Computed values

Crystal, Space group, System, Method, Calculated band-gap energy [eV]
monoclinic ZrSnSe2Te2, P2/m, -, PBE+D3(BJ), 0.00
monoclinic ordered Hf0.5Ti0.5S2, P2/m, "2D sheet, 1-layer slab", GGA-PBE, 0.39